Simulation summary

| Formula | Symmetry | System | Functional | Remark | Result |
|---|---|---|---|---|---|
| one cobalt atom on an unsupported, defect-free monolayer of 1H-MoSe₂ | - | at the transition state for passing through | r2SCAN+rVV10 | - | structural deformation energy of the sheet 0.57 eV |
| initially bare bixbyite In2O3(111), after replacing 10.1 O per nm² by S | - | 1.78 nm² cell | r2SCAN+rVV10 | a rebuilt layer, which a real surface needn't reach | vacuum level offset between the modified and unmodified surfaces (modified minus unmodified), referenced to the bulk-like region of the slab 1.18 eV |
| amorphous multicomponent oxide with In, Ga and Zn cations in a mole ratio of 1:2:1 | - | In atom (neighbours O at 2.09, 2.09, 2.11, 2.19 and 2.24 Å; nearest metal Zn at 3.09 Å; 2.74 Å from the defect) at interstitial H (charge 0; as unbonded H; nearest metals Zn at 2.3 Å, Ga at 2.5 Å, Zn at 2.7 Å, Ga at 2.7 Å and In at 2.7 Å) | LAK on r2SCAN geometries | a learned potential made the glass; this form is never the stable one in HSE06 | s-orbital spin population in the atom's PAW sphere -0.003 electrons; p-orbital spin population in the atom's PAW sphere -0.003 electrons; l = 2 spin population in the atom's PAW augmentation sphere 0.000 electrons |
| otherwise clean Si(001)-2×1 with one Ga atom in the nearest like top site not bonded to the site | - | reaction H* + H* → H2(g) (recombinative desorption) at neighbouring atoms of two dimers in one row (Si-H and Si-H), 2.36 nm² cell | HSE06-D3(BJ)//r2SCAN+rVV10 | r2SCAN+rVV10 missed its lab check on barriers; a bare dimer is flat rather than buckled in some state | activation energy barrier (Ea) 2.21 eV; energy barrier of the reverse surface reaction, from adsorbed products 0.10 eV |
| surface reaction SiCl₃OC(CH₃)(CHC(CH₃)(O))(ads) → acac(ads) + SiCl₃(ads) on MnP-type RhSi(011) with Si termination (lattice parameters b < a < c) | - | acac: acetylacetonate | harmonic transition-state theory on optB88-vdW//rev-vdW-DF2 | the same calculation in rev-vdW-DF2 missed its lab check on barriers | log10 of the reverse rate constant in s⁻¹ at 300 °C, per site at unit coverages -2.5; log10 of the reaction probability per gas-surface collision at 300 °C -0.7 |
| P4mm BaTiO₃(001) slab between two RuO₂-terminated SrRuO₃(001) electrodes held at the same potential | - | 17 cation planes thick, ending in BaO, at -1% biaxial strain, cubic perovskite SrRuO3 strained to fit the film, abrupt single-domain model | r2SCAN+rVV10 | not checked against measurements; a band edge is near the Fermi level in r2SCAN+rVV10, so carriers may spill into the film | zero-field out-of-plane polarisation of the structure at the centre of the film 28.0 μC/cm² |
| surface reaction CH₂CHCHCHO_ads → CH₂CHCHCO_ads + H_ads on single-crystal Ir(211) | - | - | rev-vdW-DF2 | not checked against measurements | ΔEr (each adsorbed species calculated separately) 0.02 eV |
| GaF(OH)⁺ + OH dissociation channel of isolated GaF(OH)₂⁺ | - | - | ωB97M-V//ωB97X-D3(BJ) | not checked against measurements | ΔE_diss(0 K) 1.38 eV |
| clean (0001) surface of ruthenium | - | reaction HfCp(OMe)3 → C8H13HfO3* + H* (by C-H scission; HfCp(OMe)3 = (cyclopentadienyl)trimethoxohafnium) at a full inhibitor layer of acetylacetone (enol) (bound by Hacac → C5H7O2* + ½ H2; 2.5 per nm²), less one molecule per cell,, 1.57 nm² cell | optB88-vdW//r2SCAN+rVV10 | not checked against measurements; an unconfirmed saddle; other bonds change too | energy of the transition state with respect to the separated reactants -0.31 eV; activation barrier from the adsorbed state 0.79 eV; ETS(inhibited) − ETS(uninhibited), each at its best site 1.50 eV |
| gas-phase formation of Ru(CH₃O)Cl₃ and HCl from RuCl₄ and CH₃OH by protonolysis | - | - | ωB97X-D3(BJ) | - | H–O bond length (reacting bond, second reactant) 0.96 angstrom; Mayer bond order in reactant 2 of the H–O bond involved in the reaction 0.98 |
| interstitial O in amorphous In-Ga-Zn oxide (In:Ga:Zn = 5:1:6) | - | at a site where it rests at charge 0 as a peroxide ion, with O bonded to In at 2.20 Å, In at 2.28 Å, In at 2.55 Å, and O bonded to In at 2.23 Å, In at 2.28 Å, Zn at 2.40 Å | DFT (r2SCAN) | a learned potential made the glass; not checked against measurements, and a related check on crystals missed; the RPA puts such levels lower in energy; one site in one model; includes a lasting rearrangement of the glass | (0/2−) defect level below the bottom of the conduction band 0.50 eV |
| the reaction H2O* + I* → HI* + OH* on Cu(111) | - | - | RPBE//rev-vdW-DF2 | - | ΔE‡ from the separately adsorbed reactants 1.84 eV |
| amorphous In-Ga-Zn oxide (In:Ga:Zn = 2:1:3) | - | In atom (neighbours O at 2.03, 2.10, 2.30 and 2.44 Å; nearest metal In at 2.99 Å; 1.72 Å from the defect) with the most spin in its sphere at an O vacancy holding one H (charge 0; as H on metal; the missing O was bonded to 2 In, 1 Ga and 1 Zn; nearest metals In at 1.7 Å, In at 1.8 Å, Ga at 2.5 Å, Zn at 2.6 Å and Zn at 3.2 Å) | DFT (r2SCAN) | a learned potential made the glass; this form is never the stable one in HSE06 | s-orbital spin population in the atom's PAW sphere 0.071 electrons; p-orbital spin population in the atom's PAW sphere 0.085 electrons; l = 2 spin population in the atom's PAW augmentation sphere 0.012 electrons |
| 4H-SiC | P6₃mc | nearest-neighbor F_C–V_C pair, in its lowest form at each charge | hybrid DFT (HSE06) | not checked against measurements | lowest eigenvalue of the elastic dipole tensor in charge state +1, with the Fermi level at the VBM (positive for lattice expansion) -18.0 eV; intermediate principal value of the force dipole tensor (elastic dipole, positive for dilation of the crystal) in the +1 charge state, EF at the valence band top 6.8 eV; P1 in the +1 charge state for EF = Ev (elastic dipole principal values ordered P1 ≥ P2 ≥ P3, positive for dilatation of the crystal) 23.0 eV |
| the 180° domain wall on (11-20) in wurtzite GaN | - | the armchair inversion boundary, at -3% biaxial strain across the polar axis | r2SCAN+rVV10 | this method missed its lab check | expansion perpendicular to the domain wall 5 pm |
| clean Ru(0001) vs. amorphous TiO₂ with 4.1 OH/nm² | - | initial uptake of TiCl4 with no inhibitor, precursor at 10 Pa | transition-state theory on rev-vdW-DF2//r2SCAN+rVV10 (no better than guessing on published processes) | this method missed its lab check on sticking probabilities; first steps on ideal surfaces, not a film's selectivity; one patch of a glass that a learned potential made; this approach missed its lab check on selectivity; uptake on Ru(0001) may be too high; uptake on TiO2 may be too high | log10 of the relative uptake rate on Ru(0001) versus TiO₂ at 150 °C 0.0; log10 of the relative uptake rate on Ru(0001) versus TiO₂ at 250 °C 0.0; log10 of the relative uptake rate on Ru(0001) versus TiO₂ at 350 °C 0.0 |
| amorphous InGaZnO4 of low density (5.53 g/cm³) | - | O atom (bonded to 2 In and 2 Zn at 1.95 to 2.28 Å), defect-free, quenched sample 8 | r2SCAN with semicore states | such values missed their lab check; a learned potential made the glass | ¹⁷O C_Q 2.94 MHz |
| tBuCOOH adsorbed on TiN(111), with a full layer of NH in the places of the next N | - | coverage 1.08 per nm², intact | rev-vdW-DF2 | not checked against measurements; an idealized termination | adsorption energy, negative when adsorption is favourable -0.56 eV |
| ZnF₂ surface with (110) orientation | - | reaction Zn* + 2 F* + Si(CH3)3(OCH3)(g) → Zn vacancy + ZnF(OCH3)(g) + SiF(CH3)3(g) at a top Zn atom (originally bonded to 5 F), 1.65 nm² cell | HSE06-D3(BJ)//r2SCAN+rVV10 | r2SCAN+rVV10 missed its lab check on which materials etch | overall reaction energy per removed atom 3.45 eV |
| unsupported 8-cation-layer HfO₂ (110) slab cleaved from the tetragonal P42/nmc phase | - | indexed on a 3.6 × 3.6 × 5.2 Å cell, with 2 × (O replaced by 2 F) on each face per 26 Å² cell | one-shot HSE06 on r2SCAN+rVV10 orbitals and geometries | not checked against measurements; it may have no barrier to the lower form; only metastable | surface energy (mean of both faces, relative to the crystal and free HF and H2O at 0 K) -1.49 J/m^2; energy with respect to the bulk monoclinic (P21/c) phase and isolated HF and H₂O molecules at 0 K -146.8 meV per cation; ΔE_rxn per O exchanged for 2 F (clean-slab reference, HF consumed, H₂O formed, negative if favored) -2.603 eV; ΔIP vs. bare film (bulk VBM reference, mean of both surfaces) -0.04 eV |
| α-cristobalite SiO₂(101) surface with 4.9 single silanols/nm² | - | etch step (*O)2(*S)SiF + HF(g) + HF(g) → (*O)2SiF2 + *SH + HF(g) (HF breaking the Si-S back bond, with a second HF as the proton's relay; S in place of one of the site's O neighbours), 1.63 nm² cell | transition-state theory on HSE06-D3(BJ)//r2SCAN+rVV10 with a CCSD(T) cluster correction | r2SCAN+rVV10 missed its lab check on barriers | decadic logarithm of the barrier-crossing rate constant in s⁻¹ from the adsorbed state at 25 °C -15.5; decadic logarithm of the barrier-crossing rate constant in s⁻¹ from the adsorbed state at 250 °C -4.0; decadic logarithm of the barrier-crossing rate constant in s⁻¹ from the adsorbed state at 600 °C 2.1 |
| single Co adatom on Ta(110) with Al in a quarter of its top layer | - | - | RPBE | not checked against measurements; the added element's arrangement is assumed | surface migration energy by the hopping mechanism, easiest direction 0.852 eV; E_exch, barrier for swapping with a top-layer atom 0.959 eV |
| amorphous multicomponent oxide with In, Ga and Zn cations in a mole ratio of 1:1:4 | - | O atom (bonded to 1 Ga and 2 Zn; 3.08 Å from the defect) at an O vacancy (charge 0; the missing O was bonded to 1 In, 1 Ga and 1 Zn; nearest metals In at 1.9 Å, Zn at 2.0 Å, Ga at 2.0 Å, Zn at 3.2 Å and Zn at 3.3 Å) | DFT (r2SCAN) | not checked against measurements; a learned potential made the glass; it may ionize in a larger cell; with the core hole its sign may differ | initial-state contribution to the O 1s binding energy shift from the average over O atoms in the defect-free film 0.26 eV; O 1s binding energy shift without final-state effects, relative to the same atom in the absence of the defect 0.02 eV |
| oxidative attack by peroxyacetic acid on the Ge–H bond of GeH₃-H in aqueous medium | - | 3 further explicit waters, etchant at 1 mol/L, one-step oxidation | LC-ωPBE-D3(BJ)/SMD//B3LYP-D4 | this method missed its lab check; the change with temperature is unreliable; B3LYP-D4 and ωB97M-V disagree, so the saddle may be misplaced; ωB97M-V's barriers for Ge and SiGe are far above those from measured etch rates | log10 k (Eyring, per bond, k in s⁻¹, 80 °C, 1 M etchant) -11.4 |
| beta-Ga2O3 | C2/m | interstitial H, with the pure elements as reservoirs | hybrid DFT (HSE06) | a lower state may be missing; not checked against measurements | energy of defect formation with the Fermi level at the gap centre -0.90 eV; stable charge state q at midgap EF 1 e; formation energy in the +1 charge state with the Fermi level at the valence band maximum -3.01 eV |
| Si(100)-(2×1) saturated with coadsorbed NH₂ and H (one of each per dimer, NH₂ in a same-side arrangement along the row) | - | etch step (*Si)2(*SiH)Si(NH2) + H2O(g) + H2O(g) → (*Si)(*SiH)Si(NH2)(OH) + *SiH + H2O(g) (H2O breaking the Si-Si back bond, with a second H2O as the proton's relay), 1.18 nm² cell | transition-state theory on rev-vdW-DF2//r2SCAN+rVV10 | r2SCAN+rVV10 missed its lab check on barriers | decadic logarithm of the barrier-crossing rate constant in s⁻¹ from the adsorbed state at 25 °C -15.6; decadic logarithm of the barrier-crossing rate constant in s⁻¹ from the adsorbed state at 250 °C -4.1; decadic logarithm of the barrier-crossing rate constant in s⁻¹ from the adsorbed state at 600 °C 2.0 |
| Ge(100)(2×1) with 0.5 ML SH and 0.5 ML H paired on each dimer, with SH confined to one side of the row | - | surface Ge atom (bonded to S and 3 Ge; 2.1 Å below the surface's top heavy atom; one of 4 alike) | HSE06 ΔSCF on r2SCAN+rVV10 geometries | its lab check passed, but had no case like this; a 3p hole stands in for the 3d one | Ge 3d5/2 ionization potential (IP, relative to vacuum, aligned to one experimental line) 34.61 eV; ΔBE(Ge 3d5/2) vs. the substrate peak 0.36 eV |
| gas-phase ion-pair formation e⁻ + MoCl4(PMe3)2 → MoCl4(PMe3)⁻ + PMe3⁺ + e⁻ | - | - | B2GP-PLYP-D3(BJ)//ωB97X-D3(BJ) | not checked against measurements | thermochemical reaction threshold ΔE(0 K) 6.62 eV |
| a 4-atom Al cluster on Ag(111) | - | unreacted with the surface | RPBE | the same calculation in r2SCAN+rVV10 missed its lab check | energy of the heaped or upright form less the flat-lying form 0.44 eV |
| Ti in place of one Si atom 4.6 Å below the Si/Ti-terminated C54-TiSi2(131) surface | - | axes a < b < c | RPBE on rescaled rev-vdW-DF2 geometries | the same calculation in rev-vdW-DF2 missed its lab check on pure metals | E_sub (Ti replacing Si, solid Ti and Si as references) 0.84 eV |
| amorphous Si₃N₄ surface terminated with 4.3 NH₂ and 4.3 NH per nm² | - | etch step (*N)2SiF2 + H2O(g) → (*N)SiF2(OH) + *NH (H2O breaking the Si-N back bond; once the site has reacted with 1 HF), at the Si that starts bonded to F at 1.59, F at 1.61, N at 1.73 and N at 1.75 Å, whose 1.73 Å bond breaks, 1.16 nm² cell | r2SCAN+rVV10 | one patch of a glass that a learned potential made; one site of one small amorphous model; the surface is metastable, as it has a lower form | HOMO level of the slab before the etch step (E_vac = 0) -4.90 eV; slab LUMO energy vs. vacuum before the reaction step -0.87 eV; transition-state shift in the cell's outward dipole moment, referenced to the surface before the step 0.02 e Å; Hirshfeld atomic charge q(Si) of the reacting atom at the TS 0.50 e |
| a free-standing (001) film of 2 cation layers cut from polar orthorhombic (Pca21) ZrO2 | - | polar axis c, with 2 H2O taken up on each face per 27 Å² cell, faces named by its polarization as cut | r2SCAN on r2SCAN+rVV10 geometries | not checked against measurements; the film left that phase as it relaxed, and what it became depends on the search | surface excess energy per unit area relative to the parent crystal and gaseous H₂O at 0 K, averaged over both sides -0.231 J/m^2; ΔE vs. bulk m-phase (P21/c) and free H₂O at 0 K -142.8 meV per cation |